r2SCAN meta-GGA gives a ScWB4(0 1 0) slab in Cmmm a specific surface energy of 2.5 J/m².

r2SCAN meta-GGA predicts that calcite-type gallium borate (remark: without LO-TO splitting) has a highest Γ-point phonon frequency of 1254 cm^-1.

r2SCAN meta-GGA gives Cs2SiO2F2 in Pnma an incompressibility of 25 GPa.

r2SCAN meta-GGA predicts that the (121) surface of La2BeO4 in Pnma (remark: perhaps lowered by a distortion) has a specific surface energy of 0.8 J/m².

r2SCAN meta-GGA predicts that Ti4VC4 in C2/m has a calculated VBM–CBM gap of 0.0 eV.

HSE06 hybrid DFT gives GdLuO3 in Pba2 a calculated minimum direct energy gap of 5.27 eV and a bandgap calculated with spin–orbit coupling (SOC) of 5.16 eV.

r²SCAN+U gives TiNb6V4O14 in C2/c a net spin moment of 0.0 μB/atom.

r²SCAN+rVV10 predicts that Al7Te10 in R32 has an incompressibility of 24 GPa.